Computed values

Compound & Space group & Case & Functional & Remark & Result \\
\hline
ZrHfO₄ & Pc & nitrogen-on-oxygen substitution next to a fluorine-on-oxygen substitution (N_O–F_O), polar o-phase, (001)-layered Hf/Zr superlattice, q = +1, spin-1/2, sites: O with 1 Hf + 2 Zr at 2.11 Å on average, and O with 2 Hf + 1 Zr at 2.11 Å on average, ~C1 local symmetry & DD-PBE0 on HSE06 geometries & this charge is never the stable one & net spin magnetization summed over all F sites 0.00 electrons; net spin magnetization summed over all Hf sites -0.01 electrons; net spin magnetization summed over all N sites 0.83 electrons; net spin magnetization summed over all O sites 0.18 electrons; net spin magnetization summed over all Zr sites -0.01 electrons \\
reaction Zr(N(CH3)2)3(Cp)* → Zr(N(CH3)2)2(Cp)* + N(CH3)2* on Al-terminated D023-ZrAl3(110) & - & - & rev-vdW-DF2 & - & Zr-N bond length in the transition state (breaking bond) 2.94 angstrom; magnitude of the imaginary vibrational wavenumber at the saddle point, slab kept rigid 64 1/cm; net adsorbate charge at the transition state from Bader analysis -1.05 e; change in forward activation energy on including zero-point energy 0.03 eV \\
gaseous SiMe3(OAc) & - & name: (acetato)trimethylsilane & G0W0@ωB97X-D3(BJ)//ωB97X-D3(BJ) & not checked against measurements & ionization energy of occupied level 17, counted from the highest, degenerate levels grouped 22.2 eV; ionization energy of occupied level 18, counted from the highest, degenerate levels grouped 23.2 eV; ionization energy of occupied level 19, counted from the highest, degenerate levels grouped 24.2 eV; ionization energy of occupied level 20, counted from the highest, degenerate levels grouped 30.8 eV; ionization energy of occupied level 21, counted from the highest, degenerate levels grouped 33.3 eV \\
fluorite CaF₂ & - & yttrium-on-calcium substitution next to an oxygen-on-fluorine substitution (Y_Ca–O_F), global-minimum configuration found for each charge state & DFT-HSE06 & the supercell may bias an open shell's anisotropy; not checked against measurements & ΔE_form at ε_vol = -1.5% (hydrostatic), q = +1, E_F at VBM 16 meV; ΔE_form at ε_vol = +1.5% (hydrostatic), q = +1, E_F at VBM -15 meV; ΔE_f at -2% biaxial strain in the (001) plane, lowest-energy defect orientation, q = +1, E_F = E_VBM 57 meV; ΔE_f at +2% biaxial strain in the (001) plane, lowest-energy defect orientation, q = +1, E_F = E_VBM 15 meV; change in defect formation energy at -1% strain under uniaxial stress along [110] for charge state +1, most favorable orientation, Fermi level at the VBM 7 meV; change in defect formation energy at +1% strain under uniaxial stress along [110] for charge state +1, most favorable orientation, Fermi level at the VBM -3 meV \\
diamond(111), with one H on each top C atom, after replacing 4.6 H per nm² by F & - & reaction H(surface) + 1/2 F2(g) → F(surface) + 1/2 H2(g), 0.88 nm² cell & HSE06//r2SCAN+rVV10 & r2SCAN+rVV10 missed its lab check on metals & mean reaction energy between zero coverage and this coverage -2.03 eV \\
α-cristobalite SiO2(101) with 4.9 single silanols per nm² & - & band of the Si-O stretch of OH bonded to Hf and Si (one mode per cell) at the reacting site after the step O-HfCl3* + glycol → O-HfCl2(OCH2CH2OH)* + HCl (earlier: HfCl4 binds at O-H and loses Cl as HCl), 1.6 nm² cell & r2SCAN+rVV10 & such values missed their lab check in r2SCAN+rVV10; the product may have lower forms & ω_harm 824 1/cm \\
a-Ga-Zn-O (cation ratio Ga:Zn = 5:1) & - & O atom (bonded to 2 Ga and 1 Zn; 3.42 Å from the defect) at an O vacancy (charge 0; the missing O was bonded to 2 Ga and 1 Zn; nearest metals Ga at 1.3 Å, Zn at 1.8 Å, Ga at 2.4 Å, Ga at 2.9 Å and Zn at 3.5 Å) & DFT-r2SCAN & not checked against measurements; a learned potential made the glass; with the core hole its sign may differ & O 1s binding energy shift in the initial-state approximation, relative to the O mean in the pristine film -0.41 eV; O 1s BE shift (initial state only, same atom, defective minus pristine) -0.17 eV \\
the reaction Ru(C6H6)(tmm)* → Ru(C6H6)* + tmm* on Ru(0001) precovered with 10.1 H per nm² & - & 1.59 nm² cell, tmm: trimethylenemethane & rev-vdW-DF2 & this method missed its lab check on clean surfaces' barriers; the barrier may be too high, as the path starts above the reactants' lowest state; the search may have missed a lower arrangement of the layer; the path may rise further; only an estimate, as no saddle converged & barrier height from the adsorbed reactant to the transition state 0.81 eV \\
a-Al₂O₃ surface, OH coverage 7.2 nm⁻² & - & reaction O-H* + ZnEt2 → O-ZnEt* + C2H6 (first ligand exchange), 1.11 nm² surface cell & ωB97M-V//r2SCAN+rVV10 & not checked against measurements; one patch of a glass that a learned potential made & E_ads before reaction (negative = bound) -1.13 eV; reaction energy from separated reactants to separated products -2.00 eV; ΔE_rxn from the separated reactants to the separated products, at the most favourable site found -2.12 eV; energy of the adsorbed products relative to the separated reactants, before desorption -2.38 eV; energy required to desorb the gaseous product 0.38 eV \\
(0001) face of hexagonal La₂O₃, initially bare, after each of 7.5 O per nm² is replaced by 2 F & - & reaction O(surface) + F2(g) → 2 F(surface) + 1/2 O2(g), 1.20 nm² surface cell & RPBE//r2SCAN+rVV10 & not checked against measurements; a rebuilt layer, which a real surface needn't reach & mean reaction energy between zero coverage and this coverage -5.90 eV \\
(0001)-oriented β-Si₃N₄ with 6.0 NH₂ and 6.0 NH surface species per nm² & - & band of the antisymmetric N-H stretch of weakly hydrogen-bonded NH2 bonded to Si (6 modes per cell) at the reacting site before the step N-H* + HfBr4 → N-HfBr3* + HBr, cell area 1.5 nm² & r2SCAN+rVV10 & such values missed their lab check in r2SCAN+rVV10 & intensity-weighted mean harmonic frequency 3600 1/cm; harmonic frequency with H replaced by D 2654 1/cm \\
substitutionally Sb-doped Zn₂SnO₄ (P₄₁₂₂) (12.5% of Sn sites, 1.5×10²¹ cm⁻³) & - & regularly spaced neutral dopants, constrained to the pristine r2SCAN cell, no SO coupling & TASK on r2SCAN geometries & not checked against measurements & free electrons per dopant 1 \\
an NbOI2-type monolayer of TaOClBr (Cl and Br on alternate bridges, with the metals paired across Cl) & - & relaxed from a polar start & DFT (LDA) & the same calculation in r2SCAN+rVV10 missed its lab check; it has no polar well & polar displacement of the metals along the metal-oxygen chain axis 0.000 angstrom \\
Ni₂Si & Pnma & P bound to the Ni vacancy, P at V_Ni, lowest-energy of the inequivalent Ni sites, CN = 8 Ni, one Si shifted from its own sublattice to an Ni site, E_f of V_Ni included, μ_P from P2 gas, μ_Ni from pure Ni & PBEsol on rescaled r2SCAN geometries & not checked against measurements & heat of solution without zero-point correction 0.70 eV; ΔE_sol (with r2SCAN ZPE correction) 0.73 eV \\
intermediate formed when Hf(CH₃O)₄ undergoes gas-phase ligand exchange with SiH₂Cl₂ to yield Hf(CH₃O)₃Cl and SiH₂ClOCH₃ & - & singlet state, old and new bonds both present & ωB97X-D3(BJ) & - & entropy minus the summed entropies of the isolated reactants, all at 1 bar and 298 K -179.5 J/(mol K); Hirshfeld fragment charge (first reactant) 0.12 e \\
interstitial H in amorphous In-Si oxide (In:Si = 5:1) & - & - & DFT-HSE06 & a learned potential made the glass; not checked against measurements; some of its traps are shallow in r2SCAN, and may ionise in a larger cell & standard deviation σ across sites of the energy of H bound as O–H beside two trapped electrons with respect to hydridic H, both at charge -1 0.41 eV \\